PH₃ on amorphous HfO₂ bearing 6.7 nm⁻² F, coverage 0.84 per nm², intact
functional: r2SCAN+rVV10
remark: one small patch, and a learned potential made the glass; the surface is metastable, as it has a lower form; a bond of the surface opens
shortest P(adsorbate)-Hf(surface) bond length: 2.83 Å
largest change in P–H bond distance upon adsorption: -0.013 Å

Pd₂Al₃ (space group P3̄m1), off-center substitutional Cl at the Pd site
functional: PBEsol + defect scattering theory
remark: not checked against measurements
Tr(Δρ0)/(3c) (c → 0): 26.4 μΩ cm per at.%

Ba (space group Cmcm), r2SCAN structure, axes a < c < b
functional: r2SCAN + Boltzmann transport with a constant mean free path
remark: this method missed its lab check; the structure isn't fully relaxed; the lattice has imaginary phonons at 295 K in one or more functionals
ordinary low-field Hall coefficient RH for B ∥ a at 295 K (negative for electrons): 1.96 ×10⁻¹⁰ m³/C
weak-field ordinary Hall coefficient at 295 K with the magnetic field along the b axis: 8.19 ×10⁻¹⁰ m³/C
ordinary weak-field Hall coefficient at 295 K with the field along the c axis (negative for electron-like carriers): 24.4 ×10⁻¹⁰ m³/C
direction-averaged initial slope dρ_H/dB of the ordinary Hall resistivity at 295 K (negative if electron-like): 11.5 ×10⁻¹⁰ m³/C

Ca₂Zn₃Sn₆ (space group Cmcm), r2SCAN structure, axes c < a < b
functional: PBEsol + Boltzmann transport with a constant mean free path
remark: not checked against measurements
transverse orbital magnetoresistance Δρ/ρ at Bλ = 100 T nm (averaged over three axes): 9.6 %
transverse orbital magnetoresistance Δρ/ρ at Bλ = 1000 T nm (averaged over three axes): 180 %
orbital LMR at B × MFP = 100 T nm (mean of three axes): 4.6 %
orbital LMR at B × MFP = 1000 T nm (mean of three axes): 55 %

InGaZnO₄ (space group P2/m), Zn–Zn complex (Zn_Ga–Zn_Ga), Ga and Zn ordered in rows, charge -1, spin 1/2, about Cs symmetry, nucleus: In with 6 O at 2.16 to 2.21 Å, 3.28 Å from the atom with the most spin
functional: HSE06 hybrid DFT
remark: the isotropic part lacks core polarization
smallest-magnitude principal value of the ¹¹⁵In hyperfine tensor: -13.1 MHz
intermediate-magnitude principal value of the ¹¹⁵In hyperfine tensor: -13.1 MHz
¹¹⁵In hyperfine A-tensor eigenvalue with the largest absolute value: -13.3 MHz

electron-impact fragmentation of LuI₂ gas into the cation LuI⁺ and the atomic anion I⁻
functional: r2SCAN-D4//ωB97X-D3(BJ)
remark: not checked against measurements
thermodynamic energy threshold E_thr at 0 K: 7.14 eV

W2N (space group I41/amd), Ta on W's site
functional: optB86b-vdW on r2SCAN geometries
remark: not checked against measurements; the host's order may not be its lowest
heat of solution of tantalum (references: bulk Ta and bulk W): -1.42 eV

gas-phase dissociative electron attachment e⁻ + SiCl3(NHMe) → SiCl2(NHMe) + Cl⁻
functional: r2SCAN-D4//ωB97X-D3(BJ)
remark: not checked against measurements
thermodynamic energy threshold E_thr at 0 K: 1.04 eV

reaction cyclo[CH(Si)CHCHCHCH]* → (Cp)* + Si* on Si-terminated MnP-type RhSi(011) (axes b < a < c)
functional: RPBE//rev-vdW-DF2
remark: not checked against measurements
reaction energy for separately adsorbed reactants and products: -0.18 eV

single arsenic solute atom on a substitutional site 2.2 Å below the (111) surface of iridium
functional: BEEF-vdW on rescaled rev-vdW-DF2 geometries
remark: the same calculation in rev-vdW-DF2 missed its lab check on pure metals
substitutional incorporation energy (As source: gaseous AsH₃ minus 3/2 H₂, Ir sink: crystalline Ir): 0.45 eV
ΔE_seg (this site minus the equivalent site at 4.4 Å depth): -0.33 eV

NF3 adsorbed on hydroxylated hexagonal La2O3(0001), with 10.0 OH per nm², coverage 0.83 per nm², intact
functional: r2SCAN+rVV10
remark: one of several forms of this termination; the surface is metastable, as it has a lower form; at best metastable, as a reacted form is lower in r2SCAN+rVV10
net QTAIM charge of the adsorbate: -0.04 e
VL shift upon adsorption: 0.05 eV

the reaction CH3C(CH3)O* → CH3CCH3* + O* on Al-terminated Al3Ti(110)
functional: rev-vdW-DF2
remark: not checked against measurements
reaction energy for separately adsorbed reactants and products: -1.17 eV